Calculated properties

PBEsol gives a neutral Pd interstitial in BaPd4B [Pnma] (24-atom cell, from the pure elements) a ΔE$_f$ of 2.47 eV. OFR2 predicts that neutral antisite silver on the magnesium sublattice ($\mathrm{Ag_{Mg}}$) (next to 4 Ag, 3 Ga and 7 Mg) in Mg$_6$Ag$_2$Ga [#164] (pure-element reservoirs, 36-atom supercell) (remark: doubtful: it includes the strain energy of another functional's geometry) has a ΔE$_f$ of 0.34 eV. PBEsol predicts that a neutral vacancy on the lutetium sublattice ($\mathrm{V_{Lu}}$) (site 1 of 4) in Ca$_3$Lu$_4$O$_9$ [#146] (pure-element reservoirs, 32-atom supercell) has a ΔE$_f$ of 11.73 eV. r2SCAN+D3(BJ)-ATM predicts that a neutral vacancy on the scandium sublattice ($\mathrm{V_{Sc}}$) in MgScPd$_4$Ga$_2$ [#166] (pure-element reservoirs, 32-atom supercell) has a ΔE$_f$ of 2.71 eV.